Computed values

When tetragonal In₂Ga₂AlP₅ [I-4m2] is calculated with r2SCAN+rVV10, the directionally averaged hole effective mass (harmonic mean) is 0.246 m_0.